Simulation summary

Task: estimate the r²SCAN result for CsKRb2Mg4Sb4 [I4mm, No. 107].
Answer: hole mass (harmonic mean over directions) 0.547 m_e, highest zone-centre vibration of the computed cell 266.0 cm⁻¹ and energy of mixing from CsRbMg2Sb2 and KRbMg2Sb2 in the P4mm structure 1.778 meV/atom

Task: estimate the PBEsol result for ScGaAl2N4 [Cmmm, No. 65] (at 8 GPa) (remark: without LO-TO splitting).
Answer: highest zone-center phonon frequency 764 cm⁻¹